Computed values

Compound & Theory & Remark & Result \\
\hline
Ga$_{24}$Sb$_{18}$Se$_{33}$Te$_{25}$ glass & r2SCAN+rVV10 & a learned potential made the glass; this method failed its lab check; its conductivities tend to be low & 100 K thermal conductivity by the Allen-Feldman (AF) method 0.144 W/mK; 150 K thermal conductivity by the Allen-Feldman (AF) method 0.153 W/mK; 200 K thermal conductivity by the Allen-Feldman (AF) method 0.156 W/mK; 250 K thermal conductivity by the Allen-Feldman (AF) method 0.158 W/mK; 400 K thermal conductivity by the Allen-Feldman (AF) method 0.160 W/mK; 500 K thermal conductivity by the Allen-Feldman (AF) method 0.161 W/mK \\
Sn$_{0.68}$Zn$_{0.32}$O$_{1.68}$ glass & r2SCAN+rVV10 & a learned potential made the glass & site-averaged O Born charge -2.05 e; site-averaged Sn Born charge 4.04 e; site-averaged Zn Born charge 2.21 e \\
Hf$_{0.51}$Zr$_{0.29}$Lu$_{0.12}$Si$_{0.08}$O$_x$N$_y$ glass (N/(N+O) = 0.29) & r2SCAN+rVV10 & a learned potential made the glass; this method failed its lab check; its conductivities tend to be low & 100 K thermal conductivity by the Allen-Feldman (AF) method 0.387 W/mK; 150 K thermal conductivity by the Allen-Feldman (AF) method 0.533 W/mK; 200 K thermal conductivity by the Allen-Feldman (AF) method 0.644 W/mK; 250 K thermal conductivity by the Allen-Feldman (AF) method 0.724 W/mK; 400 K thermal conductivity by the Allen-Feldman (AF) method 0.854 W/mK; 500 K thermal conductivity by the Allen-Feldman (AF) method 0.895 W/mK \\
La$_2$O$_3$-Sc$_2$O$_3$-TiO$_2$-ZrO$_2$ glass (26.6 mol% La$_2$O$_3$, 23 mol% ZrO$_2$ and 17.3 mol% Sc$_2$O$_3$, balance TiO$_2$) & r2SCAN+rVV10 & a learned potential made the glass; this method failed its lab check; its conductivities tend to be low & κ$_{AF}$ at 300 K 0.859 W/mK; thermal diffusivity coefficient at 300 K 0.362 mm²/s \\
Si$_{35}$Te$_{65}$ glass & r2SCAN+rVV10 & a learned potential made the glass & site-averaged Si Born charge 1.64 e; site-averaged Te Born charge -0.88 e \\
MgO-Al$_2$O$_3$-SiO$_2$-TiO$_2$ glass (17.3 mol% SiO$_2$, 15.6 mol% Al$_2$O$_3$ and 11.6 mol% TiO$_2$, balance MgO) & a learned potential & - & volumetric mass density 2.947 g/cm³; atomic number density 84.482 atoms/nm³; ⟨CN_cation⟩ 4.651 \\
Hf$_{0.8}$Y$_{0.11}$Mg$_{0.09}$O$_{1.855}$ glass & r2SCAN+rVV10 & a learned potential made the glass & volumetric mass density 8.510 g/cm³; modulus of elasticity in tension 129.259 GPa; ⟨CN_cation⟩ 6.181; average bond length 2.118 Å; formation energy per atom (E$_{form}$) -3.698 eV per atom \\
Hf$_{0.78}$Mg$_{0.22}$O$_{1.78}$ glass & DFT-r2SCAN & a learned potential made the glass & static dielectric constant ε$_0$ 17.479 \\